When calcium silicon nitride (P2<sub>1</sub>2<sub>1</sub>2<sub>1</sub>) is calculated with HSE06 hybrid DFT, the computed minimum vertical gap between the valence and conduction bands is 5.50 eV. As measured, CaSiN2 (orthorhombic, Pbca) has an optical gap of 4.16 eV (powder, diffuse reflection spectrum).
We ran r2SCAN+U on Sm<sub>2</sub>CuFeO<sub>6</sub> (samarium copper iron oxide) (P2<sub>1</sub>/c) (remark: 4f levels left out) and found that its computed minimum vertical gap between the valence and conduction bands is 0.89 eV and its computed band gap with SOC is 0.70 eV.